With optB88-vdW//rev-vdW-DF2, we obtain for NCCN(ads) → 2 CN(ads) on Mo(321) (remark: the same calculation in rev-vdW-DF2 missed its lab check) an activation barrier from the adsorbed reactant of 0.04 eV. With DFT-LDA, we obtain for TiO2 in the rutile structure ((101) film strained 50% of the way to the lattice of RhO2, space group P21/c, the ideal rutile cell's axes) (remark: the same calculation in PBEsol on the r2SCAN+rVV10 structure missed its lab check) an optical permittivity along a of 7.55, an optical permittivity along b of 7.43 and an optical permittivity along c of 8.83. Calculations on F atom loss from gaseous MoF5 to form MoF4 with B2GP-PLYP-D3(BJ)//ωB97X-D3(BJ) (remark: not checked against measurements) yield a bond dissociation energy at 0 K of 4.01 eV. Calculations on a Zn atom (bonded to 4 O; 3.90 Å from the defect) at an O vacancy holding one H (charge -1; as H on metal; the missing O was bonded to 1 In, 2 Ga and 1 Zn; nearest metals Ga at 1.7 Å, Ga at 1.7 Å, Zn at 1.9 Å, In at 2.6 Å and Ga at 3.2 Å) in amorphous phase of In-Ga-Zn-O with 1:3:6 cation stoichiometry with HSE06 on r2SCAN geometries (remark: such values missed their lab check; a learned potential made the glass; metals trap two of the electrons, and in HSE06 such forms are almost never as stable as charge +1) yield a quadrupole coupling C_Q of ⁶⁷Zn of -30.4 MHz. Calculations on a surface Ta atom (bonded to 5 N, and to O of the adsorbate; 0.6 Å below the adsorbate-free surface's top heavy atom) beside intact adsorbed MeOH on bare cubic TaN(100), distorted (coverage 0.65 per nm²) with r2SCAN ΔSCF on r2SCAN+rVV10 geometries (remark: its lab check passed, but had no case like this; the thin slab distorts; the surface is metastable, as it has a lower form; the slab is probably too thin, so it may be 0.4 eV off; its calibration, in a metal, may not carry over) yield a core-level Ta 4f7/2 binding energy (from the Fermi level, calibrated to one measured line) of 23.93 eV. Calculations on a free-standing (011) film of 4 cation layers cut from monoclinic (P21/c) ZrO2 (bare) with r2SCAN+rVV10 (remark: the same calculation in HSE06 missed its lab check; the k-mesh can miss a band edge) yield an ionisation energy (from the bulk band edge, mean of both faces) of 6.32 eV. With HSE06 hybrid DFT, we obtain for Al,Ta-codoped polar orthorhombic ZrO2 (Pca2₁) with 6.25% Al and 6.25% Ta on the cation sites (cell and ions relaxed to zero stress, single Zr28Al2Ta2O64 SQS cell, single-domain state, 1 along the long axis, 3 along P measured from the fluorite phase) (remark: not checked against measurements) a piezoelectric constant d33 of -2.5 pm/V, a piezoelectric constant d31 of -11.5 pm/V, a piezoelectric constant d32 of -2.1 pm/V, a piezoelectric constant d15 of -10.5 pm/V, a piezoelectric constant d24 of 9.0 pm/V and a piezoelectric constant d33,f of a clamped film (along c) of -5.04 pm/V. Calculations on an yttrium-on-molybdenum substitution (Y(Mo)) in 2H-MoS2 with r2SCAN+rVV10 with HSE06 band edges (remark: a charge may not be stable; less sure for a partly filled d or f shell; this method missed its lab check) yield a transition level above valence band (-2/-3) of 1.43 eV and a transition level below conduction band (-2/-3) of 0.05 eV. Calculations on a titanium-on-zinc substitution (Ti(Zn)) in ZnInGaO4 (R3m) (ordered structure, +2 charge state, defect concentration 1×10²⁰ cm⁻³, electron-phonon scattering neglected) with PBEsol (partly with r2SCAN force constants) + T-matrix and Boltzmann transport (remark: the same calculation in r2SCAN missed its lab check on dopants that give free carriers; the defect's scattering is probably a little low; the real, disordered material conducts heat much less well) yield a mean phonon-defect scattering rate (0.5 THz) of 0.020 ns⁻¹, a mean phonon-defect scattering rate (1 THz) of 0.33 ns⁻¹, a mean phonon-defect scattering rate (1.5 THz) of 2.1 ns⁻¹, a mean phonon-defect scattering rate (2 THz) of 19 ns⁻¹, a mean phonon-defect scattering rate (3 THz) of 33 ns⁻¹ and a mean phonon-defect scattering rate (4 THz) of 55 ns⁻¹. With DFT-LDA, we obtain for zincblende GaN with 25% B cation substitution (no applied stress, one SQS realization with cell contents Ga36B12N48) (remark: not checked against measurements) a lattice constant a of 4.240 Å. With r2SCAN meta-GGA, we obtain for cleavage along the (210) plane of Al (Fm-3m) (remark: this method missed its lab check; leaves out plastic flow and lattice trapping) a Griffith mode-I fracture toughness (lowest over the crack front's directions) of 0.54 MPa m^0.5 and a Griffith mode-I fracture toughness (highest over the crack front's directions) of 0.55 MPa m^0.5. Calculations on the neutral tungsten vacancy (V(W)) in WC (P-6m2) with RPBE on r2SCAN geometries (remark: not checked against measurements) yield a formation energy (against bulk W) of 6.06 eV. Calculations on As replacing Si at the (211) twin in C11b-structured MoSi2 (one impurity atom per 0.85 nm²) with r2SCAN meta-GGA (remark: not checked against measurements) yield a Rice-Wang change in the work of separation per solute atom (negative if embrittling) (solute at its most stable site on either fracture surface) of -1.38 eV, a change in the work of separation per area (solute at its most stable site on either fracture surface) of -0.26 J/m² and a free-surface segregation energy from a substitutional site in bulk MoSi2 (negative if bound) (solute at its most stable site on either fracture surface) of -1.87 eV. Calculations on an O atom (bonded to 4 Ga at 1.93 to 2.10 Å) in Ga2O3 in the amorphous state (sample 3, generated by quenching, no defect introduced) with r2SCAN meta-GGA (remark: such values missed their lab check; a learned potential made the glass) yield a quadrupole coupling C_Q of ¹⁷O of 3.40 MHz and a field-gradient asymmetry η of 0.30. Calculations on the reaction SiCl3CH3* → SiCl2CH3* + Cl* on Ru(0001) with harmonic transition-state theory on optB88-vdW//rev-vdW-DF2 (remark: the same calculation in rev-vdW-DF2 missed its lab check on barriers) yield a log10 of the forward rate constant in s⁻¹ (200 °C) of 7.8, a log10 of the forward rate constant in s⁻¹ (300 °C) of 8.7, a log10 of the forward rate constant in s⁻¹ (400 °C) of 9.2, a log10 of the backward rate constant in s⁻¹ (300 °C, per site at unit coverages) of -8.9 and a log10 of the reaction probability per collision from the gas (300 °C) of -1.7. Calculations on the reaction OH* + EtOH → OEt* + H2O (EtOH = ethanol) on β-Si3N4(0001) with 6.0 OH and 6.0 NH per nm² (1.50 nm² cell, gas at 10 Pa) with transition-state theory on optB88-vdW//r2SCAN+rVV10 (remark: not checked against measurements; the slab has a lower form) yield a Arrhenius activation energy of desorption of the gaseous product (250 °C) of 0.40 eV and a log10 of the rate constant of desorption of the gaseous product in s⁻¹ (250 °C) of 12.7. Calculations on a 3-layer stack of H-MoTe2 in AbA BcB AbA stacking (sites lettered from the bottom, anions in capitals, doped by two symmetric gates, carriers at 300 K, atoms held fixed) with DFT-LDA (remark: not checked against measurements) yield a share of the carriers on layer 1 from the bottom with 3×10¹³ holes per cm² of 0.25, a share of the carriers on layer 2 from the bottom with 3×10¹³ holes per cm² of 0.51, a share of the carriers on layer 3 from the bottom with 3×10¹³ holes per cm² of 0.25, a share of the carriers on layer 1 from the bottom with 1×10¹³ holes per cm² of 0.23, a share of the carriers on layer 2 from the bottom with 1×10¹³ holes per cm² of 0.55 and a share of the carriers on layer 3 from the bottom with 1×10¹³ holes per cm² of 0.23. Calculations on an inhibitor layer of (dimethylamino)dimethyl(octyl)silane (bound by SiMe2(nOct)(NMe2) + H* → SiC10H23* + C2H7N) on a-Al2O3 (7.2 OH/nm²) (surface cell area 1.11 nm²) with optB88-vdW//r2SCAN+rVV10 (remark: r2SCAN+rVV10 missed its lab check on layers' densities and losses; one patch of a glass that a learned potential made; the slab has a lower form) yield a reaction energy per added molecule (from 0 to 0.9 per nm²) of -1.88 eV, a reaction energy per added molecule (from 0.9 to 1.8 per nm²) of -1.46 eV, a reaction energy per added molecule (from 1.8 to 2.7 per nm²) of -1.49 eV and a reaction energy per added molecule (from 2.7 to 3.6 per nm²) of -0.98 eV. Calculations on V_O in a-In-Ga-Zn-O (In:Ga:Zn = 1:2:1) (171-atom supercell, sample 3) with HSE06 (relaxed in HSE06) + transition-state theory with r2SCAN prefactors (remark: a learned potential made the glass; not checked against measurements; the highest saddle's energy is only estimated; corrected for the glass's own relaxation) yield a log10 of the defect's diffusivity in cm²/s (charge +2, at 100 °C) of -22.8, a log10 of the defect's diffusivity in cm²/s (charge +2, at 200 °C) of -18.4, a log10 of the defect's diffusivity in cm²/s (charge +2, at 300 °C) of -15.6 and a log10 of the defect's diffusivity in cm²/s (charge +2, at 400 °C) of -13.5. Calculations on an O atom (bonded to 1 H at 0.97 Å, 1 Ga at 2.04 Å and 1 Hf at 2.27 Å; bonded to the added H; 0.4 Å into the amorphous InGaZnO4 from the interface) at interstitial H (charge +1; 0.5 Å into the amorphous HfO2 from the interface) in a stack of non-crystalline HfO2 layer over a non-crystalline InGaZnO4 underlayer with HSE06 hybrid DFT (remark: one small model of the interface) yield an intrinsic-atomic-orbital (IAO) charge of O (ground state) of -0.77 e. With ωB97M-V//ωB97X-D3(BJ), we obtain for the gas-phase dissociative ionization e⁻ + Sn(NEtMe) → Sn⁺ + NEtMe + 2 e⁻ (remark: not checked against measurements) a thermochemical threshold energy at 0 K of 9.47 eV. With r2SCAN meta-GGA, we obtain for an extra Tl atom in hydrogenated amorphous silicon carbonitride (SiCN:H) with 39% H (charge +1, mean over cells' lowest sites) (remark: this method missed its lab check; the glass is a bond-switching model) a distance from Tl to its nearest atom of 2.65 Å. Calculations on SiGe (F-43m) with Al replacing 0.926% of the Si atoms (2.2×10²⁰ cm⁻³) (ordered alloy host at its undoped r2SCAN lattice constants, with a periodic neutral impurity array) with r2SCAN meta-GGA (remark: the same calculation in HSE06 missed its lab check) yield a change from spin-orbit coupling in the optical effective mass (undoped host with as many holes in rigid bands) of 18 %. With r2SCAN+rVV10//rev-vdW-DF2, we obtain for IrCl(CO)3 adsorbed on the Ir(111) surface (remark: the same calculation in rev-vdW-DF2 missed its lab check) an adsorption energy (negative if bound) of -3.95 eV and a formation energy (against Ir(s), CH4(g), H2O(g), HCl(g) and H2(g)) of 3.24 eV.